Calculated properties

monoclinic ZrO$_{2}$(001) hydroxylated to 7.5 bridged OH groups/nm², N atom (in C8H26HfN4; bonded to 2 C and Hf; one of 2 alike) of reacted Hf(NMe2)4 (turned into C8H26HfN4 (with H2 from the slab, on O)), coverage = 0.93/nm2 by r2SCAN+rVV10 (remark: other products may be lower) => shortest N–C bond length 1.44 Å, distance from N to its farthest bonded C neighbor 1.45 Å, d(N–Hf) 2.08 Å, perpendicular height above the outermost heavy atom of the adsorbate-free substrate 2.8 Å
near-interface Ge dangling bond backed by three Ge, Al$_{2}$O$_{3}$ on Ge(001), 0.7 Å into the Ge from interface 1, the upper (001) face of Ge against Al2O3, total charge 0, reaction: Ge• + NH3 → Ge-NH2 + H by HISS (remark: one path at one site in one model; the bonds that change differ from those named; the released atom ends up bonded, not free; a carrier stays in the bands, so the reacting atoms have another charge; not checked against measurements) => forward energy barrier 1.38 eV, reverse energy barrier 1.70 eV, reaction energy, ΔE -0.33 eV
gas-phase formation of Mo(SiHCl$_{2}$)I$_{3}$ and HI from MoI$_{4}$ and SiH$_{2}$Cl$_{2}$ by silylation by ωB97X-D3(BJ) => length of the reacting Mo–I bond in the first reactant 2.53 Å, Mayer bond order (MBO) of the reactive Mo–I bond in the first reactant 1.28, first reactant's Hirshfeld charge on molybdenum 0.34 e, H–Si bond length (reacting bond, second reactant) 1.47 Å, Mayer bond order of the second reactant's reacting hydrogen–silicon bond 0.94
Cu (Fm-3m), Mn-Cl pair (Mn on Cu's site and Cl on Cu's site), 108-site supercell, 4.99 Å apart, on lattice sites 5.05 Å apart, sharing 1 host neighbour by RPBE on rescaled r2SCAN geometries (remark: the same calculation in r2SCAN missed its lab check on indium's pairs in Cu and Ag) => binding energy (positive for attraction) 0.043 eV
clean TiN(100) surface, ordered monolayer of the alcohol C4H10O (R-OH → RO* + ½ H2, R = butyl) by r2SCAN+rVV10 on rev-vdW-DF2 geometries (remark: not checked against measurements; a small difference, which magnifies errors) => reaction energy ΔE$_{r}$ per molecule inserted into the monolayer (from 3.20 to 3.74 molecules/nm², negative if downhill) -1.5 eV, reaction energy ΔE$_{r}$ per molecule inserted into the monolayer (from 3.74 to 4.48 molecules/nm², negative if downhill) -1.6 eV
neutral La atom interacting with a neutral Pb atom in vacuum, lowest-lying state found, classical elastic scattering, repulsive part of the interaction, vs. relative kinetic energy by scalar-relativistic CCSD(T) (remark: not checked against measurements; less sure, as one determinant describes the pair poorly) => transport cross section at 100 eV 6.53 Å², transport cross section at 300 eV 4.14 Å², transport cross section at 1000 eV 2.38 Å², transport cross section at 3000 eV 1.33 Å²
non-crystalline In–Ga–Zn oxide with [In]:[Ga]:[Zn] = 3:1:2, Zn atom (bonded to 4 O; 3.48 Å from the defect) at an O vacancy with one H 3.6 Å away (charge -1; as H on metal; the missing O was bonded to 3 In and 1 Ga; the metals nearest to the vacant site are Zn at 1.5 Å, Ga at 1.6 Å, In at 2.5 Å, Zn at 2.8 Å and Zn at 3.5 Å) by LAK on r2SCAN geometries (remark: such values missed their lab check; a learned potential made the glass; it may ionize in a larger cell; metals trap two of the electrons, and in HSE06 such forms are almost never as stable as charge +1) => C_Q (e²qQ/h) of ⁶⁷Zn 17.3 MHz
the gas-phase protolysis BCl(CH3)2 + HCl → BCl2CH3 + CH4 by transition-state theory with Eckart tunneling on PW6B95-D3(BJ)//ωB97X-D3(BJ) (remark: the same calculation in ωB97M-V missed its lab check on rates) => log₁₀ of the rate coefficient in cm³ molecule⁻¹ s⁻¹ at 100 °C in the high-pressure limit -28.2, log₁₀ of the rate coefficient in cm³ molecule⁻¹ s⁻¹ at 200 °C in the high-pressure limit -25.1, log₁₀ of the rate coefficient in cm³ molecule⁻¹ s⁻¹ at 300 °C in the high-pressure limit -23.0, log₁₀ of the rate coefficient in cm³ molecule⁻¹ s⁻¹ at 400 °C in the high-pressure limit -21.5
non-crystalline In–Ga–Zn oxide with [In]:[Ga]:[Zn] = 1:3:2, O atom (bonded to 1 In and 2 Ga; 3.67 Å from the defect) at an O vacancy (charge 0; the missing O was bonded to 1 In and 2 Ga; nearest metals Ga at 1.6 Å, Ga at 1.8 Å, In at 2.5 Å, Ga at 3.0 Å and Zn at 3.2 Å) by HSE06 on r2SCAN geometries (remark: such values missed their lab check; a learned potential made the glass) => nuclear quadrupole coupling constant C_Q of ¹⁷O 5.06 MHz
bare Ge(100), with buckled dimers (p(2×2)), band of the Hf-N stretch of N bonded to two C and Hf (one mode per cell) at the reacting site after the step Hf(NEtMe)4 → Hf(NEtMe)3* + NEtMe*, 1.3 nm² cell by rev-vdW-DF2 (remark: not checked against measurements; the product may have lower forms) => per-cell infrared absorption intensity for light polarized normal to the surface 4.4 km/mol
amorphous indium zinc oxide with an atomic In:Zn ratio of 2:1, Zn atom (bonded to 5 O; to 4 O without the defect; 2.52 Å from the defect) at interstitial H (charge +1; as a hydroxyl; nearest metals Zn at 2.4 Å, In at 2.5 Å, Zn at 2.5 Å, In at 2.9 Å and Zn at 3.1 Å) by LAK on r2SCAN geometries (remark: such values missed their lab check; a learned potential made the glass) => C_Q (e²qQ/h) of ⁶⁷Zn -26.5 MHz
one Rh atom replacing one Si atom 4.5 Å under the Si-terminated (011) face of IrSi, b < a < c setting by r2SCAN+rVV10 on rescaled rev-vdW-DF2 geometries (remark: the same calculation in rev-vdW-DF2 missed its lab check on pure metals; a whole plane shifted sideways, so it may depend on the slab's size) => E$_{sub}$ (Rh replacing Si, solid Rh and Si as references) 3.19 eV
A-type lanthanum oxide, Zn on the La site, charge 0, spin 1/2, about Cs symmetry, nucleus: La with 7 O at 2.34 to 2.79 Å, 2.75 Å from the atom with the most spin, mean of 2 alike by DD-PBE0 on HSE06 geometries (remark: a lower, rearranged state exists) => Voronoi spin population of the atom -0.004 electrons
interstitial Sn in amorphous Ru$_{70}$Ta$_{30}$, relaxation started from the biggest holes in the network, averaged over sites by PBEsol on r2SCAN geometries (remark: the same calculation in r2SCAN missed its lab check; a learned potential made the glass; single hops understate the barrier to diffusion) => lowest single-hop migration barrier 1.91 eV
the aqueous cleavage of the Ti-O bond of Ti(OH)3-OTi(OH)3 (a cluster model of TiO2) by water, 1 further explicit water, in pure water, hydrolysis by ωB97M-V/SMD//B3LYP-D4 (remark: this method missed its lab check; the metal has fewer neighbors than in many solids, so may react far more easily than its film; the metal may hold too few waters; ωB97M-V's barriers on metals are below measured ones; forms with a further bridge, which can be much lower, were left out) => largest free energy barrier at 25 °C measured from the reactants or any preceding minimum 43.7 kJ/mol, log10 of the pseudo-first-order Eyring rate constant per bond in s⁻¹ at 25 °C in pure water 5.1
OH/H-terminated Si(100)-(2×1) (one of each per dimer, all OH on the same side of the dimer row), C atom (in C4H12O4Ti; bonded to 3 H and O; C-O 1.40 Å; one of 3 alike) of reacted Ti(OMe)4 (turned into C4H13O5Ti (with OH from the slab, on Si)), coverage = 0.85/nm2 by HSE06 ΔSCF on r2SCAN+rVV10 geometries (remark: its lab check passed, but had no case like this; the surface is metastable, as it has a lower form; other products may be lower) => E$_{B}$(C 1s) (adsorbate-free surface E$_{vac}$ = 0, calibrated to one experimental line) 291.34 eV
SiCl$_{2}$CH$_{3}$* decomposition to CH$_{3}$* and SiCl$_{2}$* over the Si-terminated (210) facet of HfSi (lattice parameters ordered b < c < a) by r2SCAN+rVV10//rev-vdW-DF2 (remark: not checked against measurements) => Δ$_{r}$E for separately adsorbed species 0.94 eV
CH$_{3}$CHCHC* → CH$_{2}$CHCHC* + H* on the Al-terminated Ni$_{2}$Al$_{3}$(10$\bar{1}$1) surface by harmonic transition-state theory on RPBE//rev-vdW-DF2 => lg(k$_{fwd}$/s⁻¹) at 200 °C -0.5, lg(k$_{fwd}$/s⁻¹) at 300 °C 1.6, lg(k$_{fwd}$/s⁻¹) at 400 °C 3.1, log10 of the backward rate constant in site⁻¹ s⁻¹ at 300 °C and unit coverages 0.3
gas-phase ion-pair formation e⁻ + Pt(CO)3(NMe3) → Pt(CO)3⁻ + NMe3⁺ + e⁻ by PBE0-D3(BJ)//ωB97X-D3(BJ) (remark: not checked against measurements) => 0 K thermochemical limit for the reaction 6.55 eV
Sn_6/1T-SnS$_{2}$ (monolayer), most stable horizontal arrangement by r2SCAN+rVV10 => shortest intracluster Sn–Sn distance 3.05 Å, d$_{min}$ to surface S 2.54 Å, Σq_Bader over the cluster atoms 3.14 e, cluster net spin magnetic moment from Hirshfeld analysis 0.0 μB, binding energy of the cluster to the surface, relative to the free cluster in the same frozen geometry (positive if bound) 4.32 eV
4H-SiC (P63mc), P on C's site next to a vacancy of C, on the hexagonal site of C and the hexagonal site of C, net spin 1 μB at charge 0 and 0 μB at charge -1 by DD-r2SCAN (remark: one charge is never the lowest (negative U)) => acceptor ionization energy (0/-) 2.32 eV, acceptor level (0/-) below E$_{c}$ 1.18 eV
aqueous first transition state for Si-N bond cleavage of Si(NH$_{2}$)(OH)$_{2}$-NHSiH$_{3}$, a Si3N4 cluster, by HF plus H$_{3}$PO$_{4}$, 3 further explicit waters, etchant at 1 mol/L, its parts already together, associative path; at this point: Si-O forms by ωB97M-V/SMD//B3LYP-D4 => Si–N(leaving group) Wiberg bond index 0.80, central Si atomic charge (IAO) 1.87 e, IAO atomic charge on the departing N atom -1.19 e, Wiberg index for the partially formed Si-O bond 0.07
zinc blende indium arsenide, Cd on the In site, defects of charge -1 at 1 × 10²⁰ cm⁻³, no scattering by free electrons or holes by HSE06 (partly with r2SCAN force constants) + T-matrix and Boltzmann transport (remark: the same calculation in r2SCAN missed its lab check on dopants that give free carriers; the defect's scattering is probably a little low) => lattice thermal conductivity suppression (1 − κ$_{L}$/κ$_{L}$,0) at 300 K 17 %, excess thermal resistivity at 300 K 7.6 m K/kW
Ru(dmpd)2 adsorbed on Ru(0001), dmpd: 2,4-dimethylpentadienyl by rev-vdW-DF2 => internal C-H bond length of the adsorbate 1.16 Å
first intermediate in the aqueous cleavage of the Si-N bond of Si(OSiH3)3-NHSiH3 (a cluster model of silicon oxynitride) by F⁻ with NH4⁺, 3 further explicit waters, etchant at 1 mol/L, its parts already together, associative path; at this point: adduct by ωB97M-V/SMD//B3LYP-D4 => Si–N(leaving group) Wiberg bond index 0.73, central Si atomic charge (IAO) 1.84 e, IAO atomic charge on the departing N atom -1.16 e, Wiberg index of the Si–F bond just formed 0.42
non-crystalline In–Ga–Zn oxide with [In]:[Ga]:[Zn] = 4:2:3, O atom (bonded to 2 In and 2 Zn; 3.19 Å from the defect) at an O vacancy holding one H (charge -1; as H on metal; the missing O was bonded to 2 In and 1 Ga; nearest metals In at 1.8 Å, In at 1.8 Å, Ga at 2.1 Å, In at 3.1 Å and Ga at 3.2 Å) by DFT (r2SCAN) (remark: not checked against measurements; a learned potential made the glass; it may ionize in a larger cell; metals trap two of the electrons, and in HSE06 such forms are almost never as stable as charge +1; without the cell's charged background, about 0.2 eV higher per unit of positive charge; with the core hole its sign may differ) => O 1s XPS binding energy shift (initial-state approximation) referenced to the mean of all O sites in the defect-free film -0.30 eV, O 1s binding energy shift in the initial-state approximation, relative to the same atom without the defect -0.15 eV
amorphous HfO2 with 6.7 F per nm², Si atom (in Cl5Si2; bonded to 2 Cl and Si, and to F of the surface) of reacted Si2Cl6 (split into Cl5FSi2 (with F from the slab, on Hf) and Cl (on Hf)), coverage 0.84 per nm² by r2SCAN ΔSCF on r2SCAN+rVV10 geometries (remark: its lab check passed, but had no case like this; one small patch, and a learned potential made the glass; the surface is metastable, as it has a lower form; other products may be lower) => E$_{B}$(Si 2p3/2) (adsorbate-free surface E$_{vac}$ = 0, calibrated to one experimental line) 109.37 eV
P atom on the C site of a C dangling bond backed by three Si, near the interface of Al$_{2}$O$_{3}$ on 4H-SiC(0001), 1.1 Å inside 4H-SiC from interface 2, Al$_{2}$O$_{3}$/4H-SiC on the (000$\bar{1}$) C face by HISS (remark: one site in one model; not checked against measurements) => passivation reaction energy (negative if exothermic) exchanging atoms with black P and graphite (Fermi level at mid-gap of 4H-SiC) -0.70 eV
wurtzite AlN (P63mc), Ga on Al's site next to a vacancy of Al, charge -1, spin 1, about C1 symmetry, nucleus: Al with 4 N at 1.87 to 1.90 Å, 1.87 Å from the atom with the most spin by hybrid DFT (HSE06) (remark: the isotropic part lacks core polarization) => isotropic component of the aluminum-27 hyperfine interaction -14.2 MHz, ²⁷Al anisotropic hyperfine constant b (A∥ = a + 2b) 0.55 MHz
clean β-Ga$_{2}$O$_{3}$(010), ordered monolayer of the carboxylic acid C5H10O2 (R-COOH → RCOO* + H*, R = butyl, H* on a surface anion), 1.46 molecules/nm², 1 per cell by rev-vdW-DF2 (remark: not checked against measurements; the uncoated surface has a lower, rebuilt form) => energy change per molecule on reaction of the gas with the uncoated surface (negative if energy is released) -3.38 eV, energy change per unit area on reaction of the gas with the uncoated surface (negative if energy is released) -4.9 eV/nm²
clean cubic TaN(100) in a distorted geometry, C atom (bonded to H, 2 C and Mg, and to Ta of the surface; C-C 1.57 to 1.63 Å, C-Mg 2.20 Å, C-surface Ta 2.38 Å; one of 2 alike) of intact adsorbed MgCp2, coverage = 0.65/nm2 by RPBE ΔSCF on r2SCAN+rVV10 geometries (remark: its lab check passed, but had no case like this; the thin slab distorts; the surface is metastable, as it has a lower form; partly dissociated, with a bond stretched by over 18%; the slab is probably too thin, so it may be 0.4 eV off) => C 1s BE (vs. E$_{F}$, one-point calibration to experiment) 284.21 eV
gaseous Si(nPr)(OMe)3, name: trimethoxy(propyl)silane by G0W0@ωB97X-D3(BJ)//ωB97X-D3(BJ) => binding energy of occupied level 19 counted down from the HOMO, degenerate levels counted once 19.6 eV